DFT results

[r2SCAN+rVV10] AuSbTe (P3m1, No. 156): mean Bader charge on gold atoms = -0.48 e, mean Bader charge on antimony atoms = 0.55 e, mean Bader charge on tellurium atoms = -0.07 e